Calculated properties

Within r2SCAN, RuSi2 (Cmce) (at 300 K) is found to have an a-axis lattice thermal conductivity of a single 100 nm grain of 13 W/m-K, a lattice contribution to the thermal conductivity along b within one grain of size 100 nm of 11 W/m-K and a single-grain lattice thermal conductivity κ$_l$ (c axis, 100 nm grain) of 10 W/m-K.
Within r²SCAN+SOC, holes in stannite-type ZnCu$_2$SiS$_4$ is found to have a S (600 K, doping 1e+18 cm⁻³) of 702 uV/K, a S (600 K, doping 1e+19 cm⁻³) of 504 uV/K, a S (600 K, doping 1e+20 cm⁻³) of 313 uV/K and a S (600 K, doping 1e+21 cm⁻³) of 160 uV/K.